DFT results

| formula | symmetry | system | functional | remark | result |
|---|---|---|---|---|---|
| Ba4RhAgZn2 | P-6m2 | - | DFT (r2SCAN) | - | Tc (μ* = 0.10) 0.00 K; Tc (μ* = 0.16) 0.00 K |
| B2 rhodium aluminide | - | - | DFT (r2SCAN) | - | centroid of the Rh-projected phonon DOS 174 cm-1; centroid of the Al-projected phonon DOS 304 cm-1 |
| rhombohedral ordered Ga0.5Al0.5P | R3m | - | DFT (r2SCAN) | - | large-polaron binding energy for holes 16 meV; electron Fröhlich polaron binding energy 13 meV |
| half-Heusler ScPdSb | - | - | DFT (r2SCAN) | without LO-TO splitting | maximum zone-center phonon frequency (no LO-TO splitting) 213 cm-1 |
| orthorhombic Pd3Te2 | Cmcm | - | DFT (r2SCAN) | - | Pd RMS displacement per axis at 0 K 0.044 Å; Te RMS displacement per axis at 0 K 0.039 Å |
| CaLu2S4 | Pnma | - | DFT (r2SCAN) | - | electron Fröhlich coupling constant 1.43; electron polaron binding energy Ep 56 meV; electron effective mass including polaronic renormalisation 0.60 m0; Fröhlich α (holes) 1.93; polaron binding energy Ep (holes) 78 meV; polaronic hole mass 1.3 m0 |
| hexagonal SrPdAs | P63/mmc | - | DFT (r2SCAN) | - | electrical resistivity at 300 K 31 μΩ-cm |
| tetragonal MgHfWO6 | P42nm | - | DFT (r2SCAN) | signs depend on the cell's orientation | second-harmonic generation coefficient d33 2.68 pm/V; second-harmonic generation coefficient d31 0.34 pm/V |
| monoclinic Li3Ba2NbN4 | C2/c | - | DFT (r2SCAN) | - | maximum polar LO phonon wavenumber 816 cm-1 |
| rhombohedral magnesium hexafluorosilicate | R-3 | valence-band holes | HSE06 + SOC | The holes are so heavy that they may hop rather than move in bands, which the calculation assumes | Seebeck coefficient (1e+18 cm⁻³ doping, 300 K) 855 uV/K; Seebeck coefficient (1e+19 cm⁻³ doping, 300 K) 657 uV/K; Seebeck coefficient (1e+20 cm⁻³ doping, 300 K) 459 uV/K; Seebeck coefficient (1e+21 cm⁻³ doping, 300 K) 266 uV/K |
| tetragonal La2Bi2Ti3O12 | I4/mmm | valence-band holes | r²SCAN + SOC | - | Seebeck coefficient (1e+18 cm⁻³ doping, 600 K) 801 uV/K; Seebeck coefficient (1e+19 cm⁻³ doping, 600 K) 603 uV/K; Seebeck coefficient (1e+20 cm⁻³ doping, 600 K) 407 uV/K; Seebeck coefficient (1e+21 cm⁻³ doping, 600 K) 222 uV/K |
| buckhornite (Pb2BiAuTe2S3) | - | evaluated at temperature T = 300 K | r²SCAN+rVV10 | - | cubic anharmonic force as a percentage of the harmonic force at classical thermal displacements 21; % of heat-carrying phonon scattering from 4ph processes 24; coherence contribution to lattice thermal conductivity in percent 20 |